First-principles data

crystal  space group  system  observed  theory  remark  result
tetragonal Ta6IrPd  I4/mmm, no. 139  -  -  DFT-r2SCAN  -  formation energy -0.25 eV per atom
tetragonal MgNiO2  I4_1/amd, no. 141  biaxial ε_∥ = +2%, (001) plane  -  MACE-MPA-0 (machine-learned potential)  not the ground state; without LO-TO splitting  highest zone-center phonon 444 cm⁻¹
4H-stannic sulfide  -  biaxial ε_∥ = +2%, (0001) plane  unstrained SnS2 (P-3m1): density 4.6 g/cm³ (specific gravity relative to water); unstrained SnS2 (berndtite-4H, P63mc): a = 3.65, c = 11.8 Å  r²SCAN+D3(BJ)  -  lattice constant a 3.732 Å; lattice constant c 11.72 Å; density 4.297 g/cm³; mean distance to the nearest neighbour 2.589 Å; shortest distance from S to its first shell of neighbours 2.589 Å; longest distance from S to its first shell of neighbours 2.590 Å
monoclinic PdCu2  C2/m, no. 12  at 2 GPa  -  DFT-HSE06  -  calculated band gap 0.00 eV
cubic PbZn3S4  P-43m, no. 215  -  -  DFT-r2SCAN  -  lowest optical phonon at the zone centre (negative if imaginary) 57.80 cm⁻¹
rhombohedral Sb4Se3  R-3m, no. 166  at 1 GPa  -  optPBE-vdW  -  lowest optical phonon at the zone centre (negative if imaginary) 31.01 cm⁻¹
orthorhombic LaSi3  Pmmn, no. 59  -  -  DFT-PBEsol  -  formation energy -0.37 eV per atom
rhombohedral Pb3CdSnS5  R3m, no. 160  -  -  DFT-PBEsol  -  shear modulus (Hill average) 27.67 GPa; Young's modulus (Hill average) 72.62 GPa; elastic constant C11 97.00 GPa; elastic constant C12 46.53 GPa; elastic constant C13 50.28 GPa
ZnCdTe2  P-4m2  3 + 3 superlattice  -  DD-r²SCANH  -  calculated band gap 2.04 eV
trigonal Ru2CuAl9  P-3m1, no. 164  -  -  r²SCAN-L  -  calculated band gap 0.00 eV
cubic Sc5AuS8  F-43m, no. 216  -  -  PET-OMAD-S+D3(BJ) (machine-learned potential)  -  formation energy -1.80 eV per atom
CdIn2SiAs4  I-42m  -  -  SG4  doubtful: the gap is so narrow that the bands may be inverted  electron effective mass 0.02 electron masses